DFT results

r2SCAN with a full core hole run on non-crystalline Ga-Zn oxide of metal composition Ga:Zn = 1:5, O atom (neighbours Zn at 1.83 Å (which has 4 O), Zn at 1.90 Å (4 O), Zn at 1.90 Å (4 O); 3.15 Å from the defect) at an O vacancy (charge 0; the missing O was bonded to 4 Zn; nearest metals Zn at 1.4 Å, Zn at 1.9 Å, Zn at 1.9 Å, Ga at 3.3 Å and Zn at 3.5 Å) (remark: such values missed their lab check; a learned potential made the glass) finished: change in oxygen K-edge X-ray absorption onset energy from that of the same atom without the defect = -0.24 eV, shift of the intensity-weighted mean energy of the O K-edge absorption vs. the same atom with the defect absent = 0.03 eV
HSE06 ΔSCF on r2SCAN+rVV10 geometries run on bare (101̄0) face of GaN, Si atom (bonded to 3 Cl and Si) of intact adsorbed Si2Cl6, θ = 1.01 nm⁻² (remark: its lab check passed, but had no case like this; partly dissociated, with a bond stretched by over 18%; at best metastable, as a reacted form is lower) finished: Si 2p3/2 core-level binding energy (CLBE, from the surface's pre-adsorption vacuum level, aligned to one measured peak) = 107.84 eV
r2SCAN meta-GGA run on non-crystalline In-Ga oxide of metal composition In:Ga = 1:2, Ga atom (bonded to 5 O; 3.41 Å from the defect) at interstitial H (charge -1; as H on metal; nearest metals Ga at 1.7 Å, In at 1.9 Å, In at 2.4 Å, Ga at 2.9 Å and Ga at 3.4 Å) (remark: such values missed their lab check; a learned potential made the glass; usually not the lowest form at this charge) finished: ⁷¹Ga NMR quadrupolar coupling parameter C_Q = 17.2 MHz, quadrupolar asymmetry parameter ηQ = 0.48
RPBE ΔSCF on r2SCAN+rVV10 geometries run on adsorbate-free Al(111), surface Al atom (bonded to 7 Al, and to F of the adsorbate; 0.1 Å above the adsorbate-free surface's top heavy atom) beside reacted ClF3 (split into Cl (on Al) and 3 × F (on Al)), θ = 0.91 nm⁻² (remark: its lab check passed, but had no case like this; other products may be lower) finished: Al 2p3/2 core-level binding energy (CLBE, Fermi-level reference, aligned to one measured peak) = 73.38 eV, EB(Al 2p3/2) − EB(substrate Al 2p3/2) = 0.73 eV
r2SCAN with semicore states run on amorphous InGaZnO_x (In/Ga/Zn molar ratio 2/3/1), O atom (bonded to 1 In, 2 Ga and 1 Zn at 1.89 to 2.13 Å), pristine, quenched model 5 (remark: such values missed their lab check; a learned potential made the glass) finished: NQCC C_Q for ¹⁷O = -2.13 MHz
r2SCAN+rVV10 run on initially bare GaAs(110), after adsorbing 8.9 O per nm², 1.35 nm² cell (remark: a rebuilt layer, which a real surface needn't reach; from a provisional projection) finished: mean O-Ga ICOHP (added O bonded to 1 As and 1 Ga, with at least one of those over 0.6 Å above it) = -6.56 eV, mean O-Ga bond order ICOBI (added O bonded to 1 As and 1 Ga, with at least one of those over 0.6 Å above it) = 0.70, mean O-As ICOHP (added O bonded to 1 As and 1 Ga, with at least one of those over 0.6 Å above it) = -7.94 eV, mean O-As bond order ICOBI (added O bonded to 1 As and 1 Ga, with at least one of those over 0.6 Å above it) = 0.92
r2SCAN+rVV10 run on Mo(110)/wz-Al₀.₆₇Sc₀.₃₃N(0001)/Mo(110) heterostructure under short-circuit conditions, 8 cation planes thick, ordered alloy with zigzag chains of the rarer cation, bcc Mo strained to fit the film, single domain, with 1/3 F added for each outermost cation at its top interface, polarized away from the top interface, planes counted from the interface that the polarization points away from (remark: not checked against measurements; an interface reacted) finished: g(EF) for cation layer 7 = 0.011 per eV per cation, g(EF) for cation layer 8 = 0.054 per eV per cation
r2SCAN on r2SCAN+rVV10 geometries run on OH/H-terminated AlN(101̄0) (one OH on each top-layer Al, one H on each top-layer N), N atom (bonded to 2 C and Hf; one of 4 alike) of intact adsorbed Hf(NMe2)4, θ = 1.08 nm⁻² (remark: the surface is metastable, as it has a lower form; at best metastable, as a reacted form is lower) finished: ground-state Bader charge of N = -1.31 e, atoms-in-molecules (AIM) charge on N with the core vacancy present and its charge counted = -1.21 e, change in adsorbate Bader electron population from the ground state to the core-hole state (overestimates electron transfer) = 0.09, difference between the highest and lowest initial-state N 1s shifts of like atoms = 0.60 eV
r2SCAN meta-GGA run on magnesium oxide (MgO) (#225), B replacing Mg (B_Mg), charge +1, C3v symmetry, local vibrational mode: the 2nd highest of 3, mostly of atoms other than the defect's B (remark: its lab check passed, but had no case like this) finished: harmonic wavenumber = 857 1/cm, mode wavenumber in the harmonic approximation (defect B as B-10 rather than B-11) = 859 1/cm
optB88-vdW//rev-vdW-DF2 run on reaction Rh(acac)(cod)* → Rh(cod)* + acac* on Rh(100), acac: acetylacetonate, cod: 1,5-cyclooctadiene (remark: this method puts whole depositions too far uphill) finished: surface reaction energy ΔE, each adsorbate in its own cell = -0.32 eV
r2SCAN with semicore states run on non-crystalline Ga-Zn oxide of metal composition Ga:Zn = 1:2, O atom (bonded to 2 Ga and 1 Zn at 1.89 to 2.07 Å), pristine, quenched model 7 (remark: such values missed their lab check; a learned potential made the glass) finished: NQCC C_Q for ¹⁷O = 4.32 MHz
r2SCAN on r2SCAN+rVV10 geometries run on MgAl₂O₄ in the amorphous state, one Ne atom, at one cell's bottleneck, in a ring of 2 Al, 2 Mg and 4 O atoms, centred 1.86 Å from the nearest atom of the undisturbed glass, closest contact Ne to Al 2.13 Å (remark: not checked against measurements; a learned potential made the glass) finished: percolation barrier for permeation through the glass, measured from the free gas = 2.43 eV, diffusion barrier (highest point on the lowest-barrier path through the glass, relative to the lowest-energy site) = 2.28 eV